bare Ru(0001) versus hydroxylated rutile SnO2(110), with 4.7 terminal OH and 4.7 bridging OH per nm², initial uptake of bis(cyclopentadienyl)ruthenium with no inhibitor, under 10 Pa of precursor | transition-state theory on optB88-vdW//r2SCAN+rVV10 (no better than guessing on published processes) (remark: r2SCAN+rVV10 missed its lab check on sticking probabilities; first steps on ideal surfaces, not a film's selectivity; this approach missed its lab check on selectivity; uptake on Ru(0001) may be too high) | decadic logarithm of the uptake rate ratio r(Ru(0001))/r(SnO2) at 150 °C 18.0 | decadic logarithm of the uptake rate ratio r(Ru(0001))/r(SnO2) at 250 °C 14.4 | decadic logarithm of the uptake rate ratio r(Ru(0001))/r(SnO2) at 350 °C 12.0